Calculations on the reaction CoCp2 → C10H9Co* + H* (by C-H scission; CoCp2 = bis(cyclopentadienyl)cobalt) on bare W(110) (1.13 nm² cell, gas at 10 Pa) with transition-state theory on optB88-vdW//r2SCAN+rVV10 (remark: r2SCAN+rVV10 missed its lab check on sticking probabilities; the adsorbed molecule has a nearly broken bond) yield an Arrhenius Ea of the reaction from the adsorbed state at 250 °C of 0.48 eV and a log10 of the forward rate constant from the adsorbed state (s⁻¹) at 250 °C of 8.8.
With transition-state theory on ωB97M-V//r2SCAN+rVV10, we obtain for the reaction [C6H6N]* + Hf(MeCp)2Me2 → Me* + [C6H6N]Hf(MeCp)2Me (Hf(MeCp)2Me2 = dimethylbis(methylcyclopentadienyl)hafnium) at a full inhibitor layer of aniline (bound by aniline + OH* → C6H6N* + H2O; 4.2 per nm²) on amorphous HfO2 film surface with an areal OH density of 6.7/nm² (1.19 nm² cell, gas at 10 Pa) (remark: not checked against measurements; a higher saddle may lie on the way; crowded by its periodic images; from a constrained structure, not a true saddle; one patch of a glass that a learned potential made; with estimated vibrations) an Arrhenius Ea of the reaction from the adsorbed state at 250 °C of 2.09 eV and a log10 of the forward rate constant from the adsorbed state (s⁻¹) at 250 °C of -8.8.
With transition-state theory on rev-vdW-DF2//r2SCAN+rVV10, we obtain for the reaction OH* + OctSH → C8H17S* + H2O (OctSH = 1-octanethiol) on SiOCH model surface of methylated a-SiO2 (2.8 Si-CH3/nm², 1.4 OH/nm²) (2.90 nm² cell, gas at 10 Pa) (remark: this method missed its lab check on sticking probabilities; one patch of a glass that a learned potential made; the slab may have a lower form) an Arrhenius Ea of the reaction from the adsorbed state at 250 °C of 1.46 eV, a log10 of the forward rate constant from the adsorbed state (s⁻¹) at 250 °C of -2.9, a log10 of the backward rate constant (s⁻¹) at 250 °C of 6.2 and a decadic logarithm of the reaction probability per incident molecule at 250 °C of -14.7.
With transition-state theory on r2SCAN+rVV10, we obtain for the reaction HfI4 → HfI3* + I* on clean ruthenium (0001) surface (1.01 nm² cell, gas at 10 Pa) (remark: this method missed its lab check on sticking probabilities; other bonds change too) an Arrhenius Ea of the reaction from the adsorbed state at 250 °C of 0.09 eV, a log10 of the prefactor of the reaction from the adsorbed state in s⁻¹ at 250 °C of 12.1, a log10 of the forward rate constant from the adsorbed state (s⁻¹) at 250 °C of 11.3, a log10 of the backward rate constant (s⁻¹) at 250 °C of 10.9 and a log10 of the forward rate per site in s⁻¹ at 250 °C, ignoring the reverse reaction of 3.9.
With transition-state theory on rev-vdW-DF2//r2SCAN+rVV10, we obtain for the reaction O-H* + Ru(tmm)(CO)3 → O-Ru(CO)3(tmm·H)* (Ru(tmm)(CO)3 = tricarbonyl(trimethylenemethane)ruthenium) on beta-Si3N4 (0001) with 6.0 OH and 6.0 NH groups per nm² (1.50 nm² cell, gas at 10 Pa) (remark: this method missed its lab check on sticking probabilities; a lower path may exist; the slab has a lower form) an Arrhenius Ea of the reaction from the adsorbed state at 250 °C of 1.25 eV, a log10 of the forward rate constant from the adsorbed state (s⁻¹) at 250 °C of 0.6, a log10 of the backward rate constant (s⁻¹) at 250 °C of 2.5 and a log10 of the forward rate per site in s⁻¹ at 250 °C, ignoring the reverse reaction of -8.8.
Calculations on the reaction [C2H5O]* + Hf(NMe2)4 → NMe2* + [C2H5O]Hf(NMe2)3 (Hf(NMe2)4 = tetrakis(dimethylamido)hafnium) at a full inhibitor layer of ethanol (bound by EtOH → C2H5O* + ½ H2; 4.7 per nm²) on clean copper (111) surface (1.48 nm² cell, gas at 10 Pa) with transition-state theory on rev-vdW-DF2//r2SCAN+rVV10 (remark: not checked against measurements; from a constrained structure, not a true saddle; with estimated vibrations) yield an Arrhenius Ea of the reaction from the adsorbed state at 250 °C of 0.69 eV, a log10 of the forward rate constant from the adsorbed state (s⁻¹) at 250 °C of 3.2 and a decadic logarithm of the reaction probability per incident molecule at 250 °C of -11.8.
With transition-state theory on HSE06-D3(BJ)//r2SCAN+rVV10, we obtain for the reaction [C4H10O3P]* + Mo(CO)6 → [C4H10O3P]Mo(CO)5* + CO at a full inhibitor layer of butylphosphonic acid (bound by BuPO3H2 + OH* → PC4H10O3* + H2O; 5.4 per nm²) on amorphous Al2O3 film surface with an areal OH density of 7.2/nm² (1.11 nm² cell, gas at 10 Pa) (remark: not checked against measurements; a higher saddle may lie on the way; from a constrained structure, not a true saddle; one patch of a glass that a learned potential made; the constraint may raise the top; the reference layer relaxed to a lower form; the slab has a lower form; with estimated vibrations) an Arrhenius Ea of the reaction from the adsorbed state at 250 °C of 2.56 eV, a log10 of the forward rate constant from the adsorbed state (s⁻¹) at 250 °C of -12.4 and a decadic logarithm of the reaction probability per incident molecule at 250 °C of -25.3.